Ru2BaB2 in I4/mmm; r2SCAN; magnetic moment: 0.0 μB per atom